DFT results

According to r2SCAN+rVV10, SiMe3(NMe2) adsorbed on bare AlN(10-10) (coverage 1.08 per nm², intact) (remark: at best metastable, as a reacted form is lower in r2SCAN+rVV10) has a shortest adsorbate–surface N–Al distance of 2.06 angstrom, a largest-magnitude change in Si-N bond length on adsorption (signed) of 0.121 angstrom, a largest-magnitude change in C-N bond length on adsorption (signed) of 0.044 angstrom and a largest-magnitude change in Si-C bond length on adsorption (signed) of -0.013 angstrom.